DFT results

| formula | symmetry | theory | result |
|---|---|---|---|
| C15H12ClN3O | P-1 | r2SCAN+rVV10 | distance between the nearest carbon and hydrogen atoms 1.08 Å; distance between the nearest carbon and oxygen atoms 1.22 Å; shortest N–N distance 1.30 Å; distance between the nearest carbon and nitrogen atoms 1.36 Å; shortest C–C distance 1.38 Å; distance between the nearest carbon and chlorine atoms 1.74 Å |
| CuPt2Rh | P4/mmm, #123 | r2SCAN meta-GGA | real part ε_1 of the complex permittivity for 633 nm light -19; Im(ε) at 633 nm 22 |